DFT results

formula & case & functional & remark & I_IR per cell (in-plane, x + y) [km/mol] \\
\hline
otherwise H-terminated Si(110) & band of the Si-H stretch of SiH bonded to three Si (3 modes per cell) at the reacting site before the step SiHCl3(g) → SiHCl2* + Cl* (at two bonded surface atoms (bare Si and bare Si)), 1.3 nm² cell & GGA-PBEsol & not checked against measurements; rough, from few k-points & 190 \\